Calculated properties

| Compound | System | Functional | Remark | Result |
|---|---|---|---|---|
| Si-doped polar orthorhombic (Pca2_1) HfO2 with Si on 6.25% of cation sites, the dopants filling adjacent cation planes normal to the polar phase's c axis in turn | unstrained Hf30Si2O64 supercell | DFT (PBEsol) | - | orientationally averaged static dielectric constant, clamped cell 23.0; low-frequency dielectric constant along [100], the long axis, at constant strain 19.1; clamped static relative permittivity along b 24.9; static dielectric constant parallel to the polarization axis c at constant strain 25.0 |
| magnesium-doped tetragonal Hf0.5Zr0.5O2 (space group P42/nmc) with Mg on 6.25% of its cation sites and compensating vacancies on 3.12% of its O sites | epitaxial constraint: polar phase (111), biaxial strain +2%, orientation of lowest energy for this phase, 1 SQS, Hf15Zr15Mg2O62 | r2SCAN meta-GGA | the same calculation in r2SCAN+rVV10 missed its lab check; the tetragonal cell is distorted, and is tetragonal only on average | orientationally averaged static dielectric constant, clamped cell 29.3; clamped static out-of-plane κ for a fourfold axis about 55° to the film normal 24.7; smallest principal component of the clamped static dielectric tensor 20.7; intermediate principal value of the clamped static dielectric tensor 30.9; ε_max^S (static, largest principal value) 36.2 |